Simulation summary

| Formula | System | Theory | Remark | Initial-state O 1s binding-energy shift (relative to its element's mean in the defect-free film) [eV] | Initial-state O 1s binding-energy shift (relative to the same atom without the defect) [eV] |
|---|---|---|---|---|---|
| InGaZnO4 (amorphous, low density, 5.53 g/cm³) | O atom (bonded to 1 In, 1 Ga and 2 Zn; 2.61 Å from the defect) at an O vacancy (charge +2; the missing O was bonded to 1 In and 2 Ga; nearest metals In at 2.3 Å, Ga at 2.5 Å, Zn at 2.9 Å, Ga at 3.1 Å and Ga at 3.5 Å) | r²SCAN | not checked against measurements; a learned potential made the glass; without the cell's charged background, about 0.2 eV higher per unit of positive charge; with the core hole its sign may differ | 0.65 | 0.38 |